We ran GGA-PBE on a neutral Br monovacancy in a sheet of CdBr2 (36-atom cell) and found that its electron affinity is 4.5 eV.
We ran r²SCAN on a two-dimensional structure of Bi2Sb2S3Te3 and found that its electron affinity is 4.6 eV.
When S incorporated on the As sublattice (site 2 of 5) in GaAl4As5 [R3m] (1 in 15) is calculated with PET-OMat-S (machine-learned potential), the substitution energy is -0.2 eV.
When Ag2ZnSiSO3 [Pc] is calculated with MACE-MPA-0+D3(BJ) (machine-learned potential), the elastic Debye temperature is 242.6 K.